Calculated properties

(110) surface of molybdenum with a 2×1 superstructure of oxygen in threefold hollows at half-monolayer coverage, In atom (in C2H6In; bonded to 2 C, and to 2 O of the surface) of the adsorbed product of the step InMe3 → InMe2* + Me*, coverage 0.89 per nm² by PBEsol ΔSCF on r2SCAN+rVV10 geometries (remark: not checked against measurements; the product may have lower forms) -> work-function-corrected In 3d5/2 core-level shift relative to In bonded to 3 C in gaseous InMe3 (adsorbate-free surface Φ added) -0.27 eV
M-phase (P21/c) HfO2 (111) film with 5 layers of metal ions and vacuum on both sides, with 3 HCl taken up on each face per 49 Å² cell by PBEsol on r2SCAN+rVV10 geometries (remark: not checked against measurements) -> surface formation energy (mean of both faces, relative to the crystal and free HCl at 0 K) 0.02 J/m2, excess energy over the bulk monoclinic (P21/c) polymorph and free HCl molecules at 0 K 5.8 meV per cation
V2N in No. 162, gold interstitial defect by optB86b-vdW on r2SCAN geometries (remark: not checked against measurements) -> E_sol(Au) vs. bulk Au 5.97 eV
MoBr4 + SiH2 → Mo(SiH2Br)Br3 (insertion, gas phase) by ωB97M-V//ωB97X-D3(BJ) (remark: this method missed its lab check on transition metals' reaction enthalpies) -> enthalpy of reaction at 298 K -228.1 kJ mol⁻¹, ΔGr at 1 bar and 100 °C -174.3 kJ mol⁻¹, ΔGr at 1 bar and 200 °C -159.3 kJ mol⁻¹, ΔGr at 1 bar and 300 °C -144.3 kJ mol⁻¹, ΔGr at 1 bar and 400 °C -129.3 kJ mol⁻¹
ordered Hf0.5Zr0.5O2 in No. 7, aluminum dopant on a zirconium site paired with an yttrium dopant on a zirconium site, polar orthorhombic phase, Hf and Zr in alternate (001) planes, charge -1, spin 1/2, about C1 symmetry, nucleus: O with 1 Al at 2.00 Å, 1 Zr at 2.06 Å and 1 Hf at 2.17 Å, 2.3 Å from the atom with the most spin by DD-PBE0 on HSE06 geometries (remark: this charge is never the stable one) -> isotropic part of the ¹⁷O hyperfine tensor -45.7 MHz, axial component of the ¹⁷O hyperfine tensor, (A∥ − A_iso)/2 -39.6 MHz, ¹⁷O quadrupole coupling constant -3.04 MHz, net unpaired spin inside the atomic Voronoi polyhedron 0.240 electrons
ferroelectric orthorhombic (Pca2_1) Hf0.5Zr0.5O2(001) sandwiched between short-circuited Si-terminated CoSi2(001) electrodes, 8 cation planes thick, ordered alloy, fluorite-type CoSi2 strained to fit the film, abrupt single-domain model, polarization counted from cubic fluorite, with 1/2 F added for each outermost cation at its top interface, at the top electrode by r2SCAN+rVV10 (remark: this method missed its lab check; the electrode is strained by up to 5.1%; an electrode reconstructed; includes any change in the interface's bonding) -> switching-induced shift of the electron injection barrier (P away from minus toward the electrode) 0.03 eV, effective screening length λ_eff 0.003 angstrom
individual sodium adatom on the surface of monolayer 1T-PtSe2 by HSE06+D3(BJ)//r2SCAN+rVV10 (remark: the same calculation in r2SCAN+rVV10 missed its lab check on metal adatoms; the program warned about an electronic state; may depend on the cell and k-mesh) -> energy of adsorption from the free atom (negative for stable adsorption) -1.721 eV
amorphous Al2O3 with 7.2 F per nm², C atom (bonded to H and 2 C, and to Al of the surface) of intact adsorbed MgCp2, coverage 0.90 per nm² by HSE06 ΔSCF on r2SCAN+rVV10 geometries (remark: not checked against measurements; one small patch, and a learned potential made the glass; the surface is metastable, as it has a lower form; partly dissociated, with a bond stretched by over 18%; a bond of the surface opens) -> C 1s binding energy shift relative to C bonded to H, 2 C and Mg in gas-phase MgCp2 0.93 eV
reaction Co(EtCp)2* → Co(EtCp)* + (EtCp)* on Si-terminated CoSi2(111) precovered with 16.1 Si per nm², 1.49 nm² cell by r2SCAN+rVV10//rev-vdW-DF2 (remark: the same calculation in rev-vdW-DF2 missed its lab check on clean surfaces' barriers; DFT didn't follow the whole path; it binds differently on the clean surface; the clean surface's value is doubtful) -> coverage-induced shift of the transition-state energy from its clean-surface value, both relative to the gas phase -0.16 eV
Si(111), with one Cl on each top Si atom, then modified (Cl replaced by F: 0.9 per nm²), recoil ejection of F from the surface, kick along the outward normal to the F atom, which has 1 F-Si bond to the surface and lies 0.46 Å below the highest atom, 1.15 nm² cell at 0 K by HSE06 on r2SCAN geometries (remark: the same calculation in r2SCAN missed its lab check on differences between elements' cohesive energies) -> vertical dissociation energy for removing a neutral fluorine atom at fixed geometry 5.60 eV
Hf(NEtMe)4 adsorbed on GaN(0001), with OH on three in four of the top Ga atoms and H2O on the rest, coverage 0.95 per nm², intact by r2SCAN+rVV10 (remark: the slab has an unscreened polarization field; the surface is metastable, as it has a lower form) -> adsorbate net charge from Bader analysis 0.12 e, adsorption-induced vacuum level shift -0.13 eV
4H-SiC, germanium dopant on a silicon site paired with a fluorine interstitial defect, 4H polytype, charge -1, on the Si site with 4 C at 1.88 to 1.89 Å, atom: F with 3 Si at 1.87 Å and 6 C at 2.27 to 2.30 Å, part of the defect by r2SCAN ΔSCF (remark: such values missed their lab check, which had only other elements) -> F 1s BE shift referenced to the fluorine-on-carbon defect with charge +1 -2.76 eV, initial-state contribution to the F 1s core-level shift relative to substitutional F on the C site in charge state +1 -2.86 eV, core-hole screening contribution to the F 1s binding-energy shift with respect to substitutional F_C with charge +1 0.10 eV